First-principles data

Compound & Method & Remark & Energy of the substitutional Nb above the most stable state of Nb there [eV] & Energy of the pair of substitutional Nb and a vacancy on Ir sites above the most stable state of Nb there [eV] & Energy of the Nb interstitial or interstitialcy above the most stable state of Nb there [eV] \\
\hline
diffusion of Nb along the fcc Ir Σ5 (210)[001] symmetric tilt GB & RPBE & the same calculation in r2SCAN missed its lab check & 0.00 & 1.03 & 1.49 \\